substitutional Ta on Al sites at the θ-CuAl2 (112)[1-10] symmetric tilt boundary, 1.21 at/nm² of solute by r2SCAN (remark: may include another fault beside the boundary; a lower structure may exist) => shortest Ta-Al distance 2.74 Å, shortest Ta-Cu distance 2.74 Å, expansion normal to the boundary, relative to the clean one -0.03 Å